First-principles data

Within r²SCAN, Bi9O8Te3 (space group C2/m) is found to have a magnetic moment of 0.00 μ_B/atom.